compound  space group  case  theory  remark  result
InP (indium phosphide)  -  phosphorus interstitial  r2SCAN+rVV10 with HSE06 band edges  -  zero-phonon line (ZPL) for hole capture at q = 0 0.71 eV; Franck-Condon shift d_FC for capture of a hole by a center of charge 0 0.60 eV; mean energy of the phonons coupled to hole capture by a centre of charge 0 21 meV; classical nonradiative hole-trapping barrier (defect charge 0 before capture) 0.00 eV
tetragonal Cd4TeSeS2  I-42m  missing selenium atom  r2SCAN+rVV10 with HSE06 band edges  further charges may be stable  zero-phonon line for electron capture in charge state +1 1.01 eV; relaxation energy E_rel (electron capture, initial charge +1) 0.68 eV; average phonon energy for electron capture in charge state +1 15 meV; HR factor S, lower limit (e⁻ capture, charge state +1) 44.7; configuration-coordinate crossing-point barrier for electron capture by the +1 charge state 0.04 eV
Zn2SeS  P-4m2  S vacancy  r2SCAN with HSE06 band edges  further charges may be stable  zero-phonon line for electron capture in charge state +1 1.73 eV; relaxation energy E_rel (electron capture, initial charge +1) 1.24 eV; average phonon energy for electron capture in charge state +1 12 meV; HR factor S, lower limit (e⁻ capture, charge state +1) 106.5; configuration-coordinate crossing-point barrier for electron capture by the +1 charge state 0.05 eV
triclinic CsSbH2Cl8  P-1  missing cesium atom  r2SCAN+rVV10 with HSE06 band edges  further charges may be stable  zero-phonon line for electron capture in charge state 0 1.78 eV; relaxation energy E_rel (electron capture, initial charge 0) 1.60 eV